DFT results

Formula, Case, Method, Remark, "Common logarithm of the net per-site reaction rate in s⁻¹ at 150 °C, competition from other reactions ignored", "Common logarithm of the net per-site reaction rate in s⁻¹ at 250 °C, competition from other reactions ignored", "Common logarithm of the net per-site reaction rate in s⁻¹ at 350 °C, competition from other reactions ignored"
amorphous Si3N4 surface with 4.3 NH2 nm⁻² and 4.3 NH nm⁻², "reaction N-H* + Hf(MeCp)2Me(OMe) → N-Hf(MeCp)2Me* + MeOH (Hf(MeCp)2Me(OMe) = methoxo(methyl)bis(methylcyclopentadienyl)hafnium) at a full inhibitor layer of acetylacetone (enol) (bound by Hacac + NH2* → C5H7O2* + NH3; 3.4 per nm²), supercell area 1.16 nm², p_gas = 10 Pa", transition-state theory on rev-vdW-DF2//r2SCAN+rVV10, "not checked against measurements; from a constrained structure, not a true saddle; its edge-sharing tetrahedra may be unusually reactive; one patch of a glass that a learned potential made; the final products' energy is unknown; the slab has a lower form; with estimated vibrations", -99.6, -81.6, -69.3
amorphous SiO2 with 4.1 OH/nm², "reaction [C5H13O2Si]* + Mo(cht)(CO)3 → [C5H13O2Si]Mo(cht)(CO)2* + CO (Mo(cht)(CO)3 = tricarbonyl(cycloheptatriene)molybdenum) at a full inhibitor layer of trimethoxy(propyl)silane (bound by Si(nPr)(OMe)3 + H* → SiC5H13O2* + CH4O; 2.8 per nm²), less one molecule per cell,, supercell area 1.45 nm², p_gas = 10 Pa", transition-state theory on ωB97M-V//r2SCAN+rVV10, "not checked against measurements; from a constrained structure, not a true saddle; one patch of a glass that a learned potential made; the constraint may raise the top; the slab has a lower form; with estimated vibrations", -13.2, -11.0, -9.4
clean tungsten (110) surface, "reaction HfCl4 → HfCl3* + Cl* at a full inhibitor layer of HCOOH (bound by HCOOH → CHO2* + ½ H2; 7.4 per nm²), supercell area 1.48 nm², p_gas = 10 Pa", transition-state theory on r2SCAN+rVV10, "not checked against measurements; the inhibitors move aside, over an unknown barrier; the product can fall back, so it assumes a further step that takes 1 s; with estimated vibrations", -6.4, -5.2, -5.7
clean ruthenium (0001) surface, "reaction Ti(NMe2)4 → Ti(NMe2)3* + NMe2* (Ti(NMe2)4 = tetrakis(dimethylamido)titanium) at a full inhibitor layer of bis(dimethylamino)dimethylsilane (bound by SiMe2(NMe2)2 → SiC6H17N2* + ½ H2; 1.9 per nm²), less one molecule per cell,, supercell area 1.57 nm², p_gas = 10 Pa", transition-state theory on rev-vdW-DF2//r2SCAN+rVV10, "not checked against measurements; from a constrained structure, not a true saddle; the inhibitors move aside, over an unknown barrier; the product can fall back, so it assumes a further step that takes 1 s; the top may be a constrained point on the way into the layer; with estimated vibrations", -6.3, -6.8, -8.7